Simulation summary

Within DD-PBE0 on HSE06 geometries, a pair made of the C vacancy and an O-for-C substitution in 4H-SiC (space group No. 186) (4H polytype, charge +1, spin 1/2, on the hexagonal site of C and the quasi-cubic site of C, about Cs symmetry, nucleus: Si with 4 C at 1.88 to 1.93 Å, 3.12 Å from the atom with the most spin, mean of 2 alike) (remark: rough, as it's sensitive to the k-mesh; the isotropic part lacks core polarization) is found to have an isotropic part of the ²⁹Si hyperfine tensor of -6.68 MHz and a b(²⁹Si) (A∥ = a + 2b) of -1.04 MHz.
Within r²SCAN on HSE06 geometries, a pair made of interstitial C and substitutional S in Si-I (charge +1, spin 1/2, about Cs symmetry, nucleus: Si with 4 Si at 2.35 to 2.36 Å, 3.37 Å from the atom with the most spin, mean of 2 alike) (remark: the isotropic part lacks core polarization) is found to have an isotropic part of the ²⁹Si hyperfine tensor of -19.5 MHz and a b(²⁹Si) (A∥ = a + 2b) of -4.68 MHz.